Computed values

YZr2Cu (P4mm) by DFT-r2SCAN -> interband ε2 (0.5 eV) 62, interband ε2 (0.75 eV) 60, interband ε2 (1 eV) 51, interband ε2 (1.25 eV) 43, interband ε2 (1.5 eV) 29, interband ε2 (2 eV) 19
Sr2InGa4Al3 (P-4m2) by DFT-r2SCAN -> colour CIELAB (L*) 81, colour CIELAB (a*) 2, colour CIELAB (b*) -4, colour CIELAB (C*) 4